According to GGA-PBEsol, orthorhombic magnesium indium tin nitride (MgIn₂SnN₄) (space group #25) has a ΔEf of -0.1 eV atom⁻¹.
According to GGA-PBEsol, triclinic CuFeBr₂I₂ (space group #1) has a ΔEf of -0.5 eV atom⁻¹.
At the HSE level, Ag2ZnGeTe4 (space group I-42m) (remark: doubtful: it includes the strain energy of another functional's geometry) shows a ΔEf of -0.3 eV atom⁻¹.
At the HSE06+D3(BJ) level, rhombohedral VSb₂S₆ (space group #146) (remark: doubtful: it includes the strain energy of another functional's geometry) shows a ΔEf of -0.4 eV atom⁻¹.
At the GGA-PBEsol level, SrAl2ZrO6 (space group R32) shows a ΔEf of -3.1 eV atom⁻¹.
According to GGA-PBEsol, Mg2KAlTe4 (space group I-42m) (remark: doubtful: it relaxed to a cell whose proportions differ from the given one's by over 8%) has a ΔEf of -0.7 eV atom⁻¹.
At the RPA@r2SCAN level, rhombohedral sodium scandium telluride (NaScTe₂) (space group #166) shows a ΔEf of -1.4 eV atom⁻¹.
According to SevenNet-0 (machine-learned potential), rhombohedral Pd-Ni-Ag-In compound Pd₃Ni₂AgIn₂ (space group #160) has a ΔEf of -0.2 eV atom⁻¹.
According to WC, tetragonal strontium gallium tantalum oxide (Sr₂GaTaO₆) (space group #87) (remark: doubtful: it includes the strain energy of another functional's geometry) has a ΔEf of -2.8 eV atom⁻¹.
At the r2SCAN-L level, monoclinic indium fluoride (In₂F₃) (space group #12) (remark: doubtful: it includes the strain energy of another functional's geometry) shows a ΔEf of -2.2 eV atom⁻¹.
At the GGA-PBEsol level, tetragonal Ti₂MnFeNi₂Al₂ (space group #115) shows a ΔEf of -0.5 eV atom⁻¹.
At the GGA-PBEsol level, monoclinic rhodium manganese arsenide (Rh₃MnAs₄) (space group #6) shows a ΔEf of -0.5 eV atom⁻¹.